Simulation summary

According to SCAN, a sheet of TiSnTaS6 has an electronic density of states near the Fermi level (within about 0.2 eV) of 0.195 states/eV per atom.
According to PW91, HfWO4 (space group P4/mmm) has an electronic density of states near the Fermi level (within about 0.2 eV) of 0.745 states/eV per atom.
At the r²SCAN level, ThCr2Si2-type KNi$_2$Se$_2$ (space group I4/mmm) shows an electronic density of states near the Fermi level (within about 0.2 eV) of 1.101 states/eV per atom.
At the r²SCAN level, Sn3C2Ge (space group I-4m2) (+2% uniaxial strain along [110]) (remark: doubtful) shows an electronic density of states near the Fermi level (within about 0.2 eV) of 0.046 states/eV per atom.
At the GGA-PBE level, rhombohedral Mn$_4$SiGe$_3$ (space group R3) ((11-20) plane strained biaxially by +1.5%) shows an electronic density of states near the Fermi level (within about 0.2 eV) of 0.527 states/eV per atom, a spin polarization around the Fermi energy of -13.14 %, a maximum local spin moment of 2.111 Bohr magnetons, an elastic strain energy of 4.418 meV atom⁻¹ and an average in-plane stress (σ$_{xx}$ + σ$_{yy}$)/2 (tensile > 0) of 3.794 GPa.
According to GGA-PBE, tetragonal Tl$_2$SbBi (space group P4/mmm) (uniaxial [001] strain of -1%) has an electronic density of states near the Fermi level (within about 0.2 eV) of 0.479 states/eV per atom and an average Fermi velocity of 6.508 10⁵ m/s.
According to GGA-PBE, orthorhombic SrEuAl$_8$ (space group Cmmm) ((001) plane strained biaxially by -3%) (remark: doubtful) has an electronic density of states near the Fermi level (within about 0.2 eV) of 0.333 states/eV per atom and a spin polarization around the Fermi energy of 28.69 %.
At the DFT-LDA level, hcp Cu (space group P63/mmc) (+2% biaxial strain in the (11-20) plane) shows an electronic density of states near the Fermi level (within about 0.2 eV) of 0.313 states/eV per atom, an average Fermi velocity of 10.04 10⁵ m/s, an elastic strain energy of 7.722 meV atom⁻¹ and an average in-plane stress (σ$_{xx}$ + σ$_{yy}$)/2 (tensile > 0) of 5.661 GPa.
According to GGA-PBE, ScZnTlC2 (space group P-4m2) (at 15 GPa) (remark: doubtful) has an electronic density of states near the Fermi level (within about 0.2 eV) of 0.091 states/eV per atom.
According to AM05, cubic LuFeTe$_3$ (space group Pm-3m) (at the lattice parameters of LaFeTe$_3$) has an electronic density of states near the Fermi level (within about 0.2 eV) of 1.304 states/eV per atom, a spin polarization around the Fermi energy of -53.22 % and a maximum local spin moment of 2.529 Bohr magnetons.
According to GGA-PBE, hexagonal MoSi$_2$ (space group P6$_2$22) (at the lattice parameters of CrSi$_2$) (remark: doubtful) has an electronic density of states near the Fermi level (within about 0.2 eV) of 0.023 states/eV per atom.
At the GGA-PBEsol level, monoclinic Co$_2$Ni$_2$GeSi$_3$ (space group Pm) (uniaxial [001] strain of -1%) shows an electronic density of states near the Fermi level (within about 0.2 eV) of 0.339 states/eV per atom, an elastic strain energy of 0.602 meV atom⁻¹ and a uniaxial stress (+ tensile, − compressive) of -1.630 GPa.
According to GGA-PBEsol, orthorhombic Ag$_6$SnSb (space group Pmm2) ((001) plane strained biaxially by +1%) has an electronic density of states near the Fermi level (within about 0.2 eV) of 0.242 states/eV per atom and an average in-plane stress (σ$_{xx}$ + σ$_{yy}$)/2 (tensile > 0) of 1.199 GPa.
At the r²SCAN level, monoclinic Fe$_5$Pt$_2$Ni$_3$ (space group P2/m) (pressure: 4 GPa) shows an electronic density of states near the Fermi level (within about 0.2 eV) of 0.573 states/eV per atom, a spin polarization around the Fermi energy of -50.37 % and a maximum local spin moment of 2.971 Bohr magnetons.
According to GGA-PBE, orthorhombic Ti$_2$NbCo$_2$Al$_3$ (space group Pmm2) (uniaxial [100] strain of -1.2%) has an electronic density of states near the Fermi level (within about 0.2 eV) of 0.882 states/eV per atom, a spin polarization around the Fermi energy of 13.24 %, a maximum local spin moment of 0.674 Bohr magnetons, an elastic strain energy of 0.871 meV atom⁻¹ and a uniaxial stress (+ tensile, − compressive) of -1.324 GPa.
Experiment gives CoAl (Pm-3m) a Young's modulus of 294 GPa (B2). According to DFT-LDA, B2 CoAl (space group Pm-3m) has an electronic density of states near the Fermi level (within about 0.2 eV) of 0.395 states/eV per atom, an average Fermi velocity of 3.234 10⁵ m/s, a shear modulus (VRH average) of 126.7 GPa and a Young's modulus (Voigt–Reuss–Hill average) of 315.8 GPa.